When CsRbK<sub>2</sub>Na<sub>4</sub>Se<sub>4</sub> (I4mm, #107) is calculated with optB88-vdW, the average electron effective mass is 0.24 m0. When a sheet of ordered In<sub>0.75</sub>Ga<sub>0.25</sub>Se (Cm, #8) (1 layer) is calculated with TASK, the average electron effective mass is 0.23 m0.